r²SCAN+rVV10 run on Ta adatom on a free-standing 1T-TiS₂ monolayer containing a single top-layer S vacancy, where it lands from below (remark: the spin state depends on the k-mesh; the atom pulls one of the sheet's from its place) finished: Hirshfeld magnetic moment of Ta = 0.02 Bohr magnetons, net spin moment = 0.89 Bohr magnetons